Within PET-OMAD-S (machine-learned potential), trigonal Ga$_5$AlN$_2$Sb$_4$ in P3m1, no. 156 is found to have an elastic constant C11 of -92.28 GPa, an elastic constant C12 of 221.0 GPa, an elastic constant C13 of 39.20 GPa, an elastic constant C33 of 134.5 GPa and an elastic constant C44 of 13.74 GPa.
Within DFT (PBEsol), tetragonal AuInPd$_2$ in P4mm, no. 99 (remark: doubtful: the cell is unstable against strain in DFT) is found to have an elastic constant C11 of 144.3 GPa, an elastic constant C12 of 160.7 GPa, an elastic constant C13 of 133.6 GPa, an elastic constant C33 of 257.6 GPa and an elastic constant C44 of 45.55 GPa.
trigonal BaWF$_6$ in P312, no. 149 was studied in PET-MAD-S 1.6 (machine-learned potential), where its elastic constant C11 equals 15.31 GPa, its elastic constant C12 equals 19.79 GPa, its elastic constant C13 equals 25.09 GPa, its elastic constant C33 equals 51.57 GPa and its elastic constant C44 equals 7.27 GPa.
Within HSE06 hybrid DFT, tetragonal Ta$_2$Cu in I4/mmm, no. 139 (remark: doubtful: the cell is unstable against strain in DFT) is found to have an elastic constant C11 of 264.2 GPa, an elastic constant C12 of 173.3 GPa, an elastic constant C13 of 131.7 GPa, an elastic constant C33 of 253.8 GPa and an elastic constant C44 of 71.13 GPa.
NiRuAl2 in I-4m2 was studied in HSE06 hybrid DFT (remark: doubtful: the cell is unstable against strain in DFT), where its elastic constant C11 equals 70.55 GPa, its elastic constant C12 equals 390.3 GPa, its elastic constant C13 equals 127.5 GPa, its elastic constant C33 equals 261.3 GPa and its elastic constant C44 equals 65.84 GPa.
Within MACE-MPA-0 (machine-learned potential), KMgRhH6 in F-43m (remark: doubtful: the cell is unstable against strain in DFT) is found to have an elastic constant C11 of 74.97 GPa, an elastic constant C12 of 29.64 GPa and an elastic constant C44 of -114.5 GPa.
Within r2SCAN meta-GGA, In3WTe2 in I4/mmm (remark: doubtful: the cell is unstable against strain in DFT) is found to have an elastic constant C11 of 68.10 GPa, an elastic constant C12 of 92.00 GPa, an elastic constant C13 of 9.88 GPa, an elastic constant C33 of 24.36 GPa and an elastic constant C44 of 9.64 GPa.
Within DFT (PBEsol), cubic FeZn in Pm$\bar{3}$m, no. 221 (remark: doubtful: the cell is unstable against strain in DFT) is found to have an elastic constant C11 of 65.50 GPa, an elastic constant C12 of 149.7 GPa and an elastic constant C44 of 116.3 GPa.